GeNiPt3Si3 (Pm) (+0.8% biaxial strain in the (001) plane) was studied in r²SCAN, where its calculated E_g equals 0.00 eV. When unstrained WMoC2 (hexagonal, P-6m2) is measured, the band gap is 0 eV (a metal, no gap). Within r²SCAN, WMoC2 (Pmm2) (+0.8% uniaxial strain along [010]) is found to have a calculated E_g of 0.00 eV.